formula & space group & functional & remark & heat of formation [eV/atom] \\
\hline
Pd2HfGe2 & I4/mmm & DFT-HSE06 & doubtful: it includes the strain energy of another functional's geometry & -0.6 \\